First-principles data

BaScTi2O6 (P4/mmm); rSCAN; average DOS within approximately ±0.2 eV of the Fermi level: 0.363 states/eV per atom; spin polarisation of the electronic states near the Fermi level: 37.85 %; highest spin moment of any atom: 0.244 μB